First-principles data

| formula | space group | case | theory | remark | result |
|---|---|---|---|---|---|
| single Al adatom on the Ti(0001) surface | - | - | transition-state theory on RPBE with PBEsol's prefactor | the same calculation in r2SCAN+rVV10 missed its lab check on barriers; only a scale, as the barrier is under 3 kT | jump rate per path along the easiest diffusion direction at 100 °C 2.8e+11 s⁻¹; jump rate per path along the easiest diffusion direction at 250 °C 6.1e+11 s⁻¹; jump rate per path along the easiest diffusion direction at 400 °C 9.5e+11 s⁻¹ |
| free-standing 2H-WS₂ monolayer containing Sn_W beside V_S | - | - | r2SCAN+rVV10 | a lower bound, as the guest's own compounds aren't counted; not checked against measurements | E^f[D^0] at the W-rich limit, with α-Sn as the Sn reservoir 5.89 eV; E^f[D^0] at the S-rich limit, with α-Sn as the Sn reservoir 4.61 eV |
| fourth transition state in the aqueous oxidation of the Ge-Si bond of Ge(OH)3-SiH3 (a cluster model of SiGe) by HO2⁻ | - | 3 further explicit waters, etchant at 1 mol/L, multistep oxidation; at this point: Si-O breaks and H transfer | ωB97M-V/SMD//B3LYP-D4 | - | IAO partial charge of the central Ge 0.82 e; IAO partial charge of the leaving silicon atom 1.03 e |
| CHCHNH₂* on Si-terminated NiSi₂(111) | - | - | rev-vdW-DF2 | - | minimum adsorbate–surface C–Si distance 1.84 Å; C–H bond length in the adsorbate 1.09 Å; C–C bond length in the adsorbate 1.36 Å; C–N bond length in the adsorbate 1.36 Å; longest N-H bond length in the adsorbate 1.02 Å |
| the product complex of the gas-phase abstraction IrCl3 + H → IrCl2 + HCl | - | quartet | ωB97M-V//ωB97X-D3(BJ) | not checked against measurements; strong spin-orbit coupling is left out | H − H(separated reactants) at 298 K -214.9 kJ/mol |
| gas-phase dissociative ionization e⁻ + Sn(allyl)Me3 → Sn(allyl)Me2⁺ + CH3 + 2 e⁻ | - | - | ωB97M-V//ωB97X-D3(BJ) | not checked against measurements | thermochemical threshold at 0 K 9.04 eV |
| ZrO₂:Bi (18.8 cat%) in the monoclinic P21/c phase with compensating V_O on 4.69% of sites | - | zero pressure, one Zr₂₆Bi₆O₆₁ SQS | r2SCAN meta-GGA | not checked against measurements | smallest pseudocubic lattice constant 5.240 Å; middle pseudocubic lattice parameter 5.294 Å; largest pseudocubic lattice parameter 5.393 Å |
| amorphous SiO₂ surface with an OH density of 4.1 nm⁻² | - | full inhibitor layer of pyridine (bound by pyridine → pyridine*), grafting density 2.1 molecules/nm², 1.45 nm² simulation cell | transition-state theory on optB88-vdW//r2SCAN+rVV10 | r2SCAN+rVV10 missed its lab check on layers' densities and losses; one more molecule would fit; one patch of a glass that a learned potential made; the slab has a lower form; this layer may not form | lg(k_des/s⁻¹), molecular desorption, T = 150 °C 6.8; lg(k_des/s⁻¹), molecular desorption, T = 250 °C 8.7; lg(k_des/s⁻¹), molecular desorption, T = 350 °C 10.0; lg(k_des/s⁻¹), molecular desorption, T = 450 °C 10.9 |
| dissociative electron ionisation of an isolated SiF₃Cl molecule into SiF₂Cl⁺, atomic fluorine and 2 outgoing electrons | - | - | PBE0-D3(BJ)//ωB97X-D3(BJ) | not checked against measurements | thermochemical threshold at 0 K 15.29 eV |
| Cu | Fm3̄m, No. 225 | (110)[11̄0] shear loading, all other σij = 0 | r2SCAN meta-GGA | - | elastic strain energy per atom at a shear strain of 1.4% 0.2 meV/atom; elastic strain energy per atom at a shear strain of 3.5% 1.3 meV/atom; elastic strain energy per atom at a shear strain of 7% 4.8 meV/atom; elastic strain energy per atom at a shear strain of 10.5% 10.1 meV/atom; elastic strain energy per atom at a shear strain of 12.2% 13.2 meV/atom; elastic strain energy per atom at a shear strain of 14% 16.4 meV/atom |
| clean TiN(100) | - | benzaldehyde adsorbed, lateral cell area: 1.16 nm² | transition-state theory on r2SCAN+rVV10 | not checked against measurements | kB T² d ln k_des/dT for molecular desorption at 250 °C 2.30 eV; log₁₀ of the Arrhenius prefactor for desorption of the intact molecule, in s⁻¹, at 250 °C 19.1; lg(k_des/s⁻¹), molecular desorption, T = 150 °C -8.3; lg(k_des/s⁻¹), molecular desorption, T = 250 °C -3.0; lg(k_des/s⁻¹), molecular desorption, T = 350 °C 0.5; lg(k_des/s⁻¹), molecular desorption, T = 450 °C 3.0 |
| amorphous InGaZnO₄ generated with a cooling rate of 270 K/ps | - | In atom (bonded to 5 O; 3.91 Å from the defect) at an O vacancy holding one H (charge -1; as H on metal; the missing O was bonded to 1 In, 1 Ga and 1 Zn; nearest metals Zn at 1.5 Å, Ga at 2.0 Å, In at 2.8 Å, In at 3.2 Å and Ga at 3.3 Å) | r2SCAN meta-GGA | such values missed their lab check, which had only other elements; a learned potential made the glass; it may ionize in a larger cell; metals trap two of the electrons, and in HSE06 such forms are almost never as stable as charge +1 | indium-115 quadrupolar coupling C_Q -250 MHz; electric-field-gradient (EFG) asymmetry η 0.60 |